Calculated properties

Calculations on Lu<sub>2</sub>CI<sub>2</sub> (R-3m) with optB86b-vdW yield a density of 8.14 g/cm³ and an energy above competing phases of -44 meV/atom.
With r2SCAN, we obtain for Ni<sub>3</sub>TcGe<sub>4</sub> (Pm) a volume of 13.9 Å³ per atom.